formula; space group; functional; result
Nb2Si; P6222; GGA-PBEsol; incompressibility 205 GPa
GeAs2O7; P-1; r2SCAN+rVV10; enthalpy of formation -1.46 eV/atom
zinc(II) sulfate; P2₁2₁2₁, No. 19; HSE06 with spin-orbit coupling where it matters, at 300 K; electron density-of-states effective mass (HSE06) 0.48 m0
LiCuMgSnS₄; Pc, No. 7; r²SCAN; volume per atom 21.4 A^3/atom